| Compound | Space group | Method | Aggregate shear-wave velocity V_S [km s⁻¹] | Debye temperature from elastic wave velocities [K] |
|---|---|---|---|---|
| Al₃GaIn₂P₅N | P31m | SevenNet-0 (machine-learned potential) | 2.851 | 348.5 |
| Mg₆SbAs₃ | Cm | PET-MAD-S 1.6 (machine-learned potential) | 2.533 | 297.6 |
| HfZr3Sn4S16 | P2/m | PET-MAD-S 1.6+D3(BJ) (machine-learned potential) | 2.524 | 292.2 |
| HfZn₂GeO₆ | R3 | DFT-PBEsol | 3.541 | 538.5 |
| Ta3NbP4 | C2 | MACE-MPA-0 (machine-learned potential) | 3.530 | 468.1 |
| LiMgOs₂O₆ (lithium magnesium osmium oxide) | R32 | DFT-PBE | 2.995 | 457.0 |
| SnGe (tin germanide) | F4̄3m | DFT-r2SCAN | 2.545 | 273.9 |
| zinc metatitanate (ZnTiO₃) | Pna2₁ | DFT-PBE | 3.300 | 493.5 |
| NaKSb₂O₆ | R3 | RPBE | 2.432 | 314.2 |
| InAlSc₄YN₇ | Cm | SevenNet-0 (machine-learned potential) | 4.414 | 643.9 |
| AlIn₂GaP₄ (aluminum indium gallium phosphide) | Pm | DFT-r2SCAN | 3.216 | 375.1 |
| Sr2Al3InS8 | Pm | PET-OMat-S+D3(BJ) (machine-learned potential) | 2.767 | 319.1 |